Computed values

* beta-Si3N4, cadmium-on-silicon substitution (Cd_Si), q = -2: PBEsol (remark: its small supercell probably lowers the symmetry) Cd-N bond length (2 nearest N atoms) 2.06 Å, Cd–N bond-stretching stiffness for each of the 2 N atoms closest to Cd 12.0 eV/Å², Cd–N distance (3rd to 4th nearest N atoms) 2.09 Å, Cd–N stretching force constant for the 3rd to 4th nearest N atoms 10.5 eV/Å²